First-principles data

| Compound | Symmetry | Case | Theory | Remark | Result |
|---|---|---|---|---|---|
| Ti5Ta3N4 | P4mm | point defect Nb_Ti (site 1 of 5), sublattice concentration 1/20 | BEEF-vdW | - | energy of substitution 0.3 eV |
| CuRu5Pt2Zn2 | C2 | - | PBEsol | - | electronic density of states near the Fermi level (within about 0.4 eV) 1.082 states/eV per atom; highest Gamma-point phonon wavenumber of the calculated cell 248.6 cm^-1 |
| Cd3Zn3S4Te2 | Cm | neutral point defect Zn_Cd (site 3 of 3), vs. pure elements, 36 atoms/cell | HSE06 | doubtful: it includes the strain energy of another functional's geometry | formation enthalpy -0.2 eV |
| Rh4Pt5Zn | P4/mmm | (101) surface, t_film = 8.1 Å | BEEF-vdW | - | electronic density of states near the Fermi level (within about 0.2 eV) 1.589 states/eV per atom |
| Ni3CuSn3 | Cm | (010) surface, t_film = 6.1 Å | LDA | - | vacuum work function 4.7 eV |
| MgLa2HfO6 | R-3 | - | MS2 | doubtful: it includes the strain energy of another functional's geometry | formation energy -3.5 eV per atom |
| BaPtPd2Ga4 | R-3m | - | r²SCAN | - | electronic density of states near the Fermi level (within about 0.4 eV) 0.354 states/eV per atom |
| Mo3Cr | P4/mmm | - | PET-OMat-S (machine-learned potential) | without LO-TO splitting | highest Γ-point phonon frequency 268 cm^-1 |
| VMo | Fd-3m | (311) surface, t_film = 11.0 Å | HSE06 | - | electronic density of states near the Fermi level (within about 0.2 eV) 0.570 states/eV per atom |
| Zr3Mn3Ge2Si | P-62m | (10-10) surface, t_film = 5.7 Å | PBEsol | - | average nearest-neighbor distance ⟨d_NN⟩ 2.535 Å; z_max − z_min of the slab's atomic positions 4.482 Å; shortest interatomic distance 2.405 Å |
| HfZrN2 | P-6m2 | - | HSE06 | - | K_0 274 GPa |
| CdSnAsSb | Cc | (010) surface, 4.5 Å film | PBEsol | - | surface energy per unit area 0.4 J/m2 |
| MgCu2-type YbFe2 | - | neutral point defect Fe_Yb, 24-atom supercell | PBEsol | - | DOS spin polarization near E_F -35.25 %; net spin magnetization integrated over the cell 30.02 Bohr magnetons; largest local magnetic moment (spin contribution) 2.881 Bohr magnetons |
| InGa3AsPSb2 | I2_12_12_1 | - | PBEsol | - | cell volume per atom 26 Å3/atom |
| ZrO2 | Pca2_1 | point defect In_Zr, sublattice concentration 1/8 | LDA | doubtful: the cell may not be fully relaxed | largest local magnetic moment (spin contribution) 0.134 Bohr magnetons |
| MgScZnIn | F-43m | (110) surface, t_film = 21.6 Å | LDA | doubtful: it includes the strain energy of another functional's geometry | surface energy per unit area 1.2 J/m2 |